Simulation summary

clean (001)-oriented monoclinic HfO2 surface, O atom (bonded to C, and to Hf of the surface) of intact adsorbed CO, at a coverage of 0.95/nm²; PBEsol ΔSCF on r²SCAN+rVV10 geometries (remark: its lab check passed, but had no case like this; the surface is metastable, as it has a lower form; a bond of the surface opens); O 1s BE (vs. E_vac of the adsorbate-free surface, one-point calibration to experiment): 538.06 eV; ΔBE(O 1s) vs. the substrate peak: 1.87 eV
dinickel silicide (Pnma), Hf at the Ni position (Hf_Ni), lowest of the nonequivalent sites, elemental-reference or zero-vacancy-energy bounds for the rich limits, equilibrium with other compounds disregarded; optB86b-vdW on r²SCAN geometries (remark: not checked against measurements); defect formation energy of dissolved Hf, Ni-rich chemical potentials, bulk Hf reference: 0.79 eV; defect formation energy of dissolved Hf, Si-rich chemical potentials, bulk Hf reference: -0.02 eV